Computed values

Q: What does HSE06+D3(BJ) give for ZnV2S6 (space group C2/m, No. 12)?
A: The theoretical E_gap is 0.00 eV.